Task: estimate the ωB97M-V/C-PCM//B3LYP-D4 result for the aqueous cleavage of the Si-O bond of Si(OH)3-OAl(OH)2(H2O) (a cluster model of a silicate of Al) by HF with H3O⁺ (3 further explicit waters, etchant at 1 mol/L, its parts already together, associative path) (remark: this method missed its lab check; includes the metal's uptake of water; the metal may hold too few waters; forms with a further bridge, which can be much lower, were left out).
Answer: relative Gibbs energy of the post-reaction complex (25 °C, separated reactants as zero) -36.5 kJ mol⁻¹